6-layer WS2 stacked AbA BcB AbA CaC BcB CaC from bottom to top, stacking listed bottom to top, anions in uppercase | r²SCAN+rVV10 (remark: not checked against measurements) | mean electrostatic potential at layer 2's atoms minus layer 1's (from the bottom) -45.9 mV | electron transfer upward from layer 1 to layer 2 1.65 ×10¹² cm⁻² | mean electrostatic potential at layer 3's atoms minus layer 2's (from the bottom) 54.9 mV | electron transfer upward from layer 2 to layer 3 -1.71 ×10¹² cm⁻² | mean electrostatic potential at layer 4's atoms minus layer 3's (from the bottom) 55.2 mV | electron transfer upward from layer 3 to layer 4 -1.70 ×10¹² cm⁻²
short-circuited CoSi2(001)/Hf0.5Zr0.5O2(001)/CoSi2(001) capacitor with a ferroelectric Pca2_1 film and Si-terminated electrodes, 8 cation planes thick, ordered alloy, fluorite-type CoSi2 strained to fit the film, abrupt single-domain model, polarization counted from cubic fluorite, with 1/2 O removed and 1/2 N added for each outermost cation at its top interface | RPBE on r²SCAN+rVV10 geometries (remark: not checked against measurements; the electrode is strained by up to 5.1%; such voltages were far off in lab checks, mostly with the wrong sign) | built-in voltage (top electron barrier minus bottom, at zero displacement field) 0.19 V
Ta2O5 (amorphous, 4.7 surface OH per nm²), surface O atom (bonded to 2 Ta; 1.9 Å below the adsorbate-free surface's top heavy atom) beside the adsorbed product of the step O-H* + TaCl5 → O-TaCl4* + HCl, coverage 0.79 × 10¹⁴ cm⁻² | HSE06 ΔSCF on r²SCAN+rVV10 geometries (remark: its lab check passed, but had no case like this; one small patch, and a learned potential made the glass; the surface is metastable, as it has a lower form; the product may have lower forms) | core-level O 1s binding energy (from the vacuum level of the adsorbate-free surface, calibrated to one measured line) 534.67 eV | core-level O 1s binding-energy shift (relative to the substrate's own line) -0.65 eV
tBuNH2 adsorbed on Si(111), with one H on each top Si atom, coverage 0.87 × 10¹⁴ cm⁻², molecular state | r²SCAN+rVV10 | deformation energy of the surface 0.01 eV | deformation energy of the adsorbate 0.00 eV | interaction energy of the deformed adsorbate and surface -0.26 eV | nonlocal dispersion term of the adsorption energy -0.20 eV